DFT results

Calculations on holes in SbAsSe3 in P21/m with r²SCAN + spin-orbit coupling (remark: The undoped crystal's own electrons and holes change the coefficient by 10 μV/K or more up to 10¹⁹ per cm³ at 600 K and up to 10²⁰ at 900 K, and the second set's often at heavier doping and lower temperature too. Those values, of which some even have their sign reversed, hang on the gap, and on giving electrons and holes the same relaxation time. r2SCAN usually makes a gap too narrow. HSE06 gives these bands a gap of 0.54 eV) yield a highest power factor normalised by the relaxation time at 300 K of 17 ×10¹⁰ W/(m K² s), a highest power factor normalised by the relaxation time at 600 K of 32 ×10¹⁰ W/(m K² s) and a highest power factor normalised by the relaxation time at 900 K of 41 ×10¹⁰ W/(m K² s).